With SevenNet-l3i5 (machine-learned potential), we obtain for a neutral Ru vacancy in CoRuAl2 [Fm-3m] (32-atom cell, from the pure elements) a defect formation enthalpy ΔHf of 1.3 eV. With DFT-PBEsol, we obtain for a neutral F interstitial in wurtzite BeO [P63mc] (36-atom cell, Be-rich) a defect formation enthalpy ΔHf of 4.0 eV. With DFT-PBE, we obtain for neutral O(i) in Cu2InGaO4 [P-6m2, #187] (48-atom supercell, elemental reference states) a defect formation enthalpy ΔHf of 0.1 eV. Calculations on neutral V(Te) (next to 3 Mo) in WMoSe2Te2 [P3m1, #156] (24-atom supercell, elemental reference states) with rev-vdW-DF2 yield a defect formation enthalpy ΔHf of 2.5 eV. Calculations on a neutral Si-on-W antisite in WNbSi4 [C2/m] (36-atom cell, from the pure elements) with DFT-PBEsol (remark: doubtful: it includes the strain energy of another functional's geometry) yield a defect formation enthalpy ΔHf of 3.4 eV. With DFT-PBEsol, we obtain for neutral V(Zn) in CuZnS2 [P-4m2, #115] (32-atom supercell, elemental reference states) a defect formation enthalpy ΔHf of 3.2 eV. Calculations on neutral V(Pt) in PtNi2 [Immm, #71] (Pt-rich limit, 27-atom supercell) with PET-OMat-S (machine-learned potential) yield a defect formation enthalpy ΔHf of 1.8 eV. Calculations on a neutral Mg vacancy (site 1 of 2) in Mg3ZnO4 [C2/m] (32-atom cell, from the pure elements) with DFT-PBEsol yield a defect formation enthalpy ΔHf of 7.6 eV. Calculations on neutral As(In) in Pt10In2AsP [Pmmm, #47] (28-atom supercell, elemental reference states) with optB88-vdW (remark: doubtful: it includes the strain energy of another functional's geometry) yield a defect formation enthalpy ΔHf of 1.8 eV. Calculations on a neutral In-on-Ga antisite in InGaSSe [P-6m2] (32-atom cell, from the pure elements) with r2SCAN+D4 (remark: doubtful: it includes the strain energy of another functional's geometry) yield a defect formation enthalpy ΔHf of 0.2 eV. With DFT-PBE, we obtain for neutral V(Sr) in SrN2 [I4/mmm, #139] (N-rich limit, 24-atom supercell) a defect formation enthalpy ΔHf of 0.8 eV. With DFT-PBE, we obtain for neutral Ge(Si) (site 4 of 7) in Ge3Si7 [Cm, #8] (Si-rich limit, 30-atom supercell) a defect formation enthalpy ΔHf of 0.0 eV. With vdW-DF-cx, we obtain for neutral Se(S) in Al4Se3S [P3m1, #156] (32-atom supercell, elemental reference states) (remark: doubtful: it includes the strain energy of another functional's geometry) a defect formation enthalpy ΔHf of 0.5 eV. Calculations on neutral Cu(i) in Sc2CO [P-6m2, #187] (32-atom supercell, elemental reference states) with DFT-PBE yield a defect formation enthalpy ΔHf of 1.1 eV. With DFT-PBE, we obtain for a neutral Ag vacancy in Zr2Ag [I4/mmm] (27-atom cell, Ag-rich) a defect formation enthalpy ΔHf of 1.3 eV. With DFT-r2SCAN, we obtain for a neutral O vacancy (next to 2 Ir and 1 Ti) in WTiIr2O8 [Immm] (24-atom cell, from the pure elements) a defect formation enthalpy ΔHf of 3.9 eV. With DFT-PBE, we obtain for neutral V(Pb) in BaPbSSe [R3m, #160] (28-atom supercell, elemental reference states) a defect formation enthalpy ΔHf of 3.2 eV. With DFT-PBEsol, we obtain for neutral V(Li) in LiYS2 [R-3m, #166] (28-atom supercell, elemental reference states) a defect formation enthalpy ΔHf of 3.6 eV. With PET-OMAD-S (machine-learned potential), we obtain for neutral V(Al) in khatyrkite (Al2Cu) (Al-rich limit, 24-atom supercell) a defect formation enthalpy ΔHf of 1.2 eV. Calculations on neutral V(Sn) (site 2 of 2) in SnGe2 [P3m1, #156] (Ge-rich limit, 24-atom supercell) with DFT-PBE (remark: doubtful: it includes the strain energy of another functional's geometry) yield a defect formation enthalpy ΔHf of 1.5 eV. Calculations on a neutral O vacancy in ceria (CeO2) [Fm-3m] (24-atom cell, Ce-rich) with DFT-PBE yield a defect formation enthalpy ΔHf of -1.7 eV. Calculations on neutral V(N) (site 2 of 6) in Ga5InN6 [P3m1, #156] (48-atom supercell, elemental reference states) with DFT-r2SCAN yield a defect formation enthalpy ΔHf of 1.6 eV. Calculations on neutral Br(P) in Hg2PBr [R3m, #160] (28-atom supercell, elemental reference states) with PET-OMat-S (machine-learned potential) yield a defect formation enthalpy ΔHf of -1.8 eV. With DFT (LDA), we obtain for a neutral S-on-Bi antisite in NaBiS2 [R-3m] (28-atom cell, from the pure elements) (remark: doubtful: it includes the strain energy of another functional's geometry) a defect formation enthalpy ΔHf of 2.4 eV. With PET-OMat-S (machine-learned potential), we obtain for neutral V(Y) in YCoGa5 [P4/mmm, #123] (28-atom supercell, elemental reference states) a defect formation enthalpy ΔHf of 2.7 eV. Calculations on a neutral Zr vacancy (4-fold site) in HfZr2TiO8 [I-4] (24-atom cell, from the pure elements) with DFT-PBE yield a defect formation enthalpy ΔHf of 15.8 eV. With SevenNet-0 (machine-learned potential), we obtain for neutral V(N) (site 2 of 4) in GeSi2N4 [P2_1/m, #11] (28-atom supercell, elemental reference states) a defect formation enthalpy ΔHf of 4.1 eV. Calculations on neutral Si(W) (next to 2 Ge and 8 Si) in W2Si3Ge [Amm2, #38] (36-atom supercell, elemental reference states) with DFT-PBEsol yield a defect formation enthalpy ΔHf of 4.4 eV. Calculations on neutral Nb(Te) (next to 3 Nb) in NbWTe4 [P-6m2, #187] (24-atom supercell, elemental reference states) with DFT (LDA) (remark: doubtful: it includes the strain energy of another functional's geometry) yield a defect formation enthalpy ΔHf of 3.1 eV. Calculations on neutral O(i) in GeSi3 [P-4m2, #115] (Ge-rich limit, 32-atom supercell) with DFT-PBE (remark: doubtful: it includes the strain energy of another functional's geometry) yield a defect formation enthalpy ΔHf of -2.4 eV. Calculations on neutral P(As) (site 2 of 3) in Al5GaNP2As3 [Cm, #8] (36-atom supercell, elemental reference states) with DFT (LDA) yield a defect formation enthalpy ΔHf of -0.3 eV. Calculations on neutral Ru(Al) in RuAl [R-3m, #166] ((111) biaxial strain ε = +1%, 32-atom cell, Ru-rich limit) with PET-OMAD-S (machine-learned potential) yield a defect formation enthalpy ΔHf of 0.5 eV.